First-principles data

alpha-tin(II) oxide (space group P4/nmm), substitutional Re on the Sn site; DD-RSH-CAM (remark: an unsure finite-size correction; spin-orbit coupling matters here, and is left out; less sure for a partly filled d or f shell; the host's gap may be too wide; this method missed its lab check); (+/0) defect level above the top of the valence band: 0.27 eV